Within r2SCAN meta-GGA, Sn2PbO6 (#8) is found to have an average distance d_avg from Pb to the 6 nearest atoms of 2.171 Å and an average distance d_avg from Sn to the 6 nearest atoms of 2.079 Å.
MgPbSSe (#12) was studied in HSE06 hybrid DFT, where its average distance d_avg from Pb to the 6 nearest atoms equals 3.014 Å.
Within r2SCAN meta-GGA, BaPb3SbSe2Br (#71) is found to have an average distance d_avg from Pb to the 6 nearest atoms of 3.231 Å.